DFT results

Formula & Symmetry & Functional & Volume [Å³/atom] \\
\hline
BaCaCo$_2$O$_5$ & P4/nbm & r2SCAN+U+rVV10 & 12.6 \\